compound  space group  system  functional  computed E$_{gap}$ [eV]
ScCoC$_{2}$  Amm2  -  N12-SX  0.00
Ta2Nb2CN  P3m1  -  HSE12s+SOC  0.00
Zr$_{6}$WPt  I4/mmm  cell parameters taken from Nb$_{6}$WPt  r2SCAN-L  0.00
NaRa$_{2}$O$_{6}$Cl  Fm$\bar{3}$m  -  HSE06 hybrid DFT  2.86
ordered Sr$_{0.5}$Ca$_{0.5}$O  I4$_{1}$/amd  +3% uniaxial deformation along [110], cell otherwise fixed  HSEsol  4.86
YGaTe2  Amm2  -  HSE06 hybrid DFT  0.57
Ta$_{2}$VN$_{3}$  P$\bar{6}$2c  -  HSE03+SOC  0.00
CaYAgS$_{3}$  C2/m  -  HSE06 hybrid DFT  1.61